{"compound": "perovskite TbRhO₃", "method": "DD-r²SCANH", "remark": "4f levels left out", "excess of the least direct gap over the band gap by DD-r2SCANH [eV]": 0.00}